Simulation summary

Li2Ga2S2TeSe in C2; LDA (remark: doubtful: it includes the strain energy of another functional's geometry); energy of mixing from LiGaSTe and LiGaSSe in the I212121 structure 2.636 meV/atom